Simulation summary

* CsCNSe [Pnma], (100) surface, 4.0 Å film: HSE06 IP 6.25 eV
* Mo3 N4 Zr3 [R32, #155], neutral interstitial hydrogen (Hᵢ), 40-site supercell: MS-PBEl density of states N(E) averaged over approximately E_F ± 0.4 eV 0.487 states/eV per atom
* Mg2Ga [P63/mmc], Li substituting for Mg, 1 in 36: MS0 (remark: doubtful: it includes the strain energy of another functional's geometry) ΔE_sub -0.08 eV
* TlGaS2 [I222]: LDA formation enthalpy -0.41 eV atom⁻¹
* Br6 Na3 Sc1(0001) slab [P-31c, #163], d_slab = 19.4 Å: HSE12 calculated band gap E_g 4.99 eV
* As1 Ga1 In3 P3 [Amm2, #38]: DD-r2SCANH calculated largest spacing between adjacent energy levels near the Fermi level 1.292 eV, calculated energy gap between occupied and unoccupied states 1.292 eV
* Cs1 Lu1 Te2 [P6₃/mmc, #194]: HSE06 electron effective mass m* 0.42 mₑ
* Al3 As2 In1 P2 [Pm, #6], neutral phosphorus self-interstitial (Pᵢ), 32-site supercell: PBEsol (remark: doubtful) total spin magnetic moment of the cell 0.333 μ_B, highest spin moment of any atom 0.055 μ_B
* ordered GeSe₀.₅Te₀.₅ [Pmc2₁, #26], atomically thin sheet, 3L: HSE06 (remark: doubtful: the cells may differ in a second way, such as a distortion that only some of them made, so their differences needn't come from the stated change) IP 4.44 eV
* S8 Ta2 V1 W1 [P3m1, #156]: PBEsol+DMFT largest local d moment surviving at long times in the paramagnet 0.606 μ_B, maximum instantaneous local moment of a d shell 1.852 μ_B
* Al1 Cu1 Mg3 Pt1 Y3 [P3, #143], neutral platinum antisite on the magnesium site (Pt_Mg), 27-atom host supercell, chemical potentials taken from the elemental phases: PBEsol ΔE_f -1.22 eV
* In1 Sb1 Te2 [P4/mmm, #123], neutral antimony vacancy (V_Sb), 32-site supercell: r2SCAN average displacement of first-nearest-neighbor atoms away from the defect site 0.053 Å, maximum atomic displacement in the host lattice 0.101 Å
* Co1 Fe3 Mn1(100) slab [Imm2, #44], d_slab = 4.8 Å: r2SCAN (remark: doubtful: the cells may differ in a second way, such as a distortion that only some of them made, so their differences needn't come from the stated change) net magnetic moment μ 2.78 Bohr magnetons per atom
* ordered AlP₀.₅As₀.₅ [Pmn2₁, #31]: MS1 calculated lowest direct bandgap 2.145 eV
* CoCl3, neutral Cl vacancy in a sheet, 32-atom cell: HISS (remark: doubtful) electron affinity (EA) 7.22 eV
* Ni1 Rh1 Ta1 [C2, #5]: MACE-MPA-0 (machine-learned potential) (remark: doubtful) volume per atom 14.4 Å³ per atom
* Ir1 Te3 Y4 [Cmmm, #65], neutral yttrium antisite on the tellurium site (Y_Te) (site 1 of 2), 32-atom host supercell, chemical potentials taken from the elemental phases: r2SCAN ΔE_f 5.44 eV
* Be2 S1 Se4 Zn3(010) slab [Cm, #8], d_slab = 5.7 Å: HISS electron affinity (EA) 3.43 eV
* γ-Nb₄N₃ [I4/mmm, #139], cerium substitutional on niobium (Ce_Nb) (4-fold site), x_Ce = 25%: r2SCAN cell parameter along the c axis 9.272 Å, mean dopant-site bond length (CN = 4) 2.373 Å, relative variation of the volume per atom 12.69 %
* Ni1 Pt1 Sr6 [P312, #149]: HSE06 volume per atom 42.2 Å³ per atom
* B1 Fe6 Ge2 [P-62m, #189]: HSE06 calculated band gap E_g 0.00 eV
* Al1 Ga1 In1 N3 [P6₃mc, #186], neutral indium antisite on the aluminum site (In_Al), 48-site supercell: r2SCAN calculated largest spacing between adjacent energy levels near the Fermi level 1.270 eV, calculated energy gap between occupied and unoccupied states 1.270 eV
* Pb2 Se1 Sn1 Te2(11-20) slab [P3m1, #156], d_slab = 4.4 Å: HISS+SOC electron affinity (EA) 3.75 eV
* Pt2Pd2Ni5 [C2/m]: HSE06 net magnetic moment μ 0.68 Bohr magnetons per atom